elpasolite Cs2NaScBr6, temperature: 300 by Boltzmann equation in PET-MAD, on a structure that the potential relaxed and DFT didn't => mean relative phonon linewidth at room temperature (BTE, machine-learning potential) 16.3 %